DFT results

[PET-OMat-S (machine-learned potential)] RhLaP (P6_3/mmc): shear modulus (Hill average) = 26.38 GPa, Young's modulus (Hill average) = 73.36 GPa, elastic constant C11 = 177.3 GPa, elastic constant C12 = 131.3 GPa, elastic constant C13 = 74.22 GPa, elastic constant C33 = 130.5 GPa
[optPBE-vdW] rock-salt PbSe (Fm-3m), beryllium-on-lead substitution, 1 out of 16: substitution energy = 0.44 eV
[GGA-PBEsol] MoSc5N6 (C2/m): lowest optical phonon at the zone centre (negative if imaginary) = 182.5 cm⁻¹
[N12] Cu4Ag5 (P31m), (10-10) surface, t_film = 16.5 Å: work function = 3.90 eV
[DD-r2SCANH] Rb2PoCl6 (I4/m), vanadium-on-polonium substitution, 1 out of 4 (remark: doubtful): calculated widest gap near the Fermi level = 3.465 eV
[GGA-PBEsol] Fe5Co3B8 (Pmm2), C substituting for B (site 6 of 8), 12.5% C (remark: doubtful): largest spin moment on one atom = 1.181 μB
[HSE] Zn2SrBa (P4/mmm): density of states within about 0.4 eV of the Fermi level = 0.662 states/eV per atom
[HSE] IrLiK3O4 (C2/c), neutral missing lithium atom, cell size N_atoms = 36: calculated widest gap near the Fermi level = 1.173 eV, calculated gap between filled and empty levels = 0.354 eV, net spin moment of the cell = 11 μB, largest spin moment on one atom = 1.448 μB
[r²SCAN] L12 InAg3, lutetium-on-silver substitution, 1 out of 24 (remark: doubtful): substitution energy = -0.73 eV
[TM] AlNi5 (Pmmn), (0 1 0) surface, t_film = 11.1 Å: net magnetic moment = 0.33 μB/atom
[r2SCAN+D3(BJ)] Al4PtPd9 (P1), dopants on nearby sites: density of states within about 0.4 eV of the Fermi level = 0.339 states/eV per atom
[GGA-PBEsol] Pt4SrB (P6/mmm), palladium-on-platinum substitution (6-fold site), 1 out of 24: density of states within about 0.4 eV of the Fermi level = 0.498 states/eV per atom
[r²SCAN] GaIn2P3 (P2_1), aluminum-on-gallium substitution, 1 out of 4: substitution energy = -0.51 eV
[r2SCAN0] PbSnCaSrTe4 (P2/m) (remark: doubtful: it includes the strain energy of another functional's geometry): energy of mixing from SrCaSn2Te4 and SrCaPb2Te4 in the P2/m structure = -2.137 meV/atom
[GGA-PBEsol] Pt8LaSr3 (Cm), neutral missing strontium atom (next to 3 La, 12 Pt and 1 Sr), 36-site supercell, all Δμ = 0 relative to the elemental phases: formation energy = 1.83 eV
[GGA-PBEsol] MgWO4 (I41/a) (remark: doubtful): hole mass (harmonic mean over directions) = 1.801 m_e